With r2SCAN meta-GGA, we obtain for tetragonal HfTiIr4Zn2 in I-4m2, No. 119 ((001)-plane biaxial strain: +0.8%) a volume of 14.9 Å³/atom.
With HSE06+D3, we obtain for HgBr in I4/mmm (on the lattice of HgCl) a theoretical smallest direct gap of 3.475 eV and a hole mass (harmonic mean over directions) of 0.852 m_e.
With PBEsol+DMFT, we obtain for hexagonal Fe3Ir in P63/mmc, No. 194 ((0001)-plane biaxial strain: +1.5%) a theoretical band gap of 0.00 eV.
With HISS, we obtain for cubic V6SnGe in Pm-3, No. 200 (remark: without LO-TO splitting) a highest zone-center phonon frequency of 324 cm-1.